DFT results

Ga3 Pd1 Sm1 (I-4m2) by WC → total magnetic moment per atom 1.17 Bohr magnetons per atom
ordered Sr0.5Ba0.5ZrO3 (Pmm2) by PW91 → average electron effective mass 0.57 m_e
CsHg4As3 (P4/mmm) by DFT (PBE) (remark: doubtful) → a-axis lattice constant 4.869 Å, c-axis lattice parameter 9.876 Å
ordered NiSi0.25Ge0.75 (Pm), biaxially strained by -0.8% in the (100) plane by r2SCAN meta-GGA → electronic density of states near the Fermi level (within about 0.2 eV) 0.255 states/eV per atom, elastic strain energy 1.284 meV atom⁻¹, average of the two in-plane principal stresses (tension taken as positive) -1.974 GPa
InS (C2/m) by DFT-LDA → polycrystalline shear modulus in the Voigt-Reuss-Hill approximation 21.38 GPa, modulus of elasticity (Hill average) 54.66 GPa, VRH Poisson's ratio 0.279
ordered Sn0.75Si0.25O2 (C2/m), (001) plane strained biaxially by +1%, remaining dimensions unchanged by r2SCAN meta-GGA → theoretical lowest direct bandgap 1.869 eV
CuIn4 (I4/mmm) by RPBE → electronic density of states near the Fermi level (within about 0.2 eV) 0.392 states/eV per atom
Sn2Si3 (Imm2), +1% biaxial strain in the (100) plane by MACE-MPA-0 (machine-learned potential) → elastic strain energy 1.741 meV atom⁻¹, average of the two in-plane principal stresses (tension taken as positive) 1.073 GPa
Ga1 N3 Sc2 (I4/mmm) by SevenNet-l3i5 (machine-learned potential) → bulk modulus B 199 GPa
Hf5 Sc1 (P-62m), at 3 GPa by DFT-LDA → theoretical band gap Eg 0.00 eV
C3 Hf1 Ta1 W1 (C2/c) by revTPSS → electronic density of states near the Fermi level (within about 0.4 eV) 0.347 states/eV per atom
Fe7 Mn1 (Cmmm), biaxially strained by +1% in the (010) plane by DFT (PBEsol) → d_max from Mn to its first coordination shell 2.428 Å, relative change in the (010) interplanar spacing -0.820 %